Computed values

Formula  Space group  Theory  Result
Cs3ZrF7  Cm  r2SCAN  me* at 18° from the (100) plane normal 0.64 m_e; electron mass transverse to that direction 0.52 m_e
Ag2 Co1 F4  No. 61  r2SCAN+U  electron m* (∥ b) 0.45 m_e; electron mass parallel to the a-axis 0.57 m_e; me* along c 0.58 m_e
C2 Cl2 O2  No. 61  r2SCAN+rVV10  electron mass parallel to the a-axis 2.5 m_e; electron m* (∥ b) 7.0 m_e; me* along c 7.0 m_e
Ba2 O6 Rb3 Rh1  No. 12  r2SCAN  me* (5° from [101]) 2.2 m_e; electron m* (∥ b) 3.9 m_e; me* (2° from [10−1]) 9.4 m_e
Lu1 Rb1 Se4  No. 125  r2SCAN+rVV10  ab-plane effective electron mass 0.35 m_e; me* along c 3.5 m_e
Co1 Na2 O4 Pb1  No. 82  r2SCAN+U  ab-plane effective electron mass 0.40 m_e; me* along c 0.18 m_e
Fe1 Li4 O12 Sb1 W2  No. 1  r2SCAN+U  electron effective mass at 14° from the a axis 0.80 m_e; me* at 17° from b 0.89 m_e; electron effective mass me* at 19° from the (001) normal 1.1 m_e
Rb1 S4 Se1  No. 2  r2SCAN+rVV10  electron effective mass at 4° from the a axis 0.43 m_e; me* at 6° from b 4.4 m_e; electron effective mass me* at 4° from the (001) normal 15 m_e
Bi1 Cd1 H1 Sr1  No. 129  r2SCAN  ab-plane effective electron mass 0.15 m_e; me* along c 0.93 m_e
Br6 In3 Y1  No. 14  r2SCAN+rVV10  effective electron mass at 11° to the c direction 0.57 m_e; me* at 11° from the (100) plane normal 2.3 m_e; electron m* (∥ b) 5.8 m_e
F3 Na2 O4 S1 Sb1  No. 64  r2SCAN  me* along c 1.4 m_e; electron m* (∥ b) 2.8 m_e; electron mass parallel to the a-axis 10 m_e
La2 Np1 O8 Y1  No. 10  r2SCAN  electron mass parallel to the a-axis 1.3 m_e
RbKCdO2  I4mm  r2SCAN  ab-plane effective electron mass 1.1 m_e; me* along c 0.46 m_e
NpBr2Cl3  Imm2  r2SCAN+rVV10  me* along c 7.0 m_e; electron m* (∥ b) 16 m_e; electron mass parallel to the a-axis 29 m_e
K2Ga2Se3  C2/m  r2SCAN+rVV10  electron effective mass at 4° from the a axis 0.25 m_e; electron m* (∥ b) 0.26 m_e; electron effective mass me* at 4° from the (001) normal 0.40 m_e
TlHSeO4  P21/m  r2SCAN  me* (8° from [10−1]) 0.51 m_e; electron m* (∥ b) 0.65 m_e; me* (22° from [101]) 0.86 m_e